With PBEsol, we obtain for ZrPt5Ag2 (I4/mmm) a calculated electronic band gap of 0.00 eV. With r2SCAN+rVV10, we obtain for LaV2Si2C (P4/mmm) (on the lattice of LaW2Si2C) a calculated electronic band gap of 0.00 eV. With HSE06, we obtain for BaMoS4 (I41/a, #88) a calculated electronic band gap of 1.88 eV. Calculations on Rb2MgMnF6 (Fm-3m, #225) (NSP calculation) with WC yield a calculated electronic band gap of 0.00 eV. Calculations on Sn2Pb2SSe3 (P3m1, #156) (P = 1.5 GPa) with HSE06 yield a calculated electronic band gap of 1.13 eV. With HSE06, we obtain for SrRuFeO6 (P-31m, #162) (remark: not the ground state) a calculated electronic band gap of 0.00 eV. Calculations on Sn4TeS7 (P3m1, #156) with GW (G0W0 from r2SCAN) yield a calculated electronic band gap of 1.66 eV. With HSE06, we obtain for Cd2Hg3ZnS6 (Cm, #8) a calculated electronic band gap of 1.26 eV.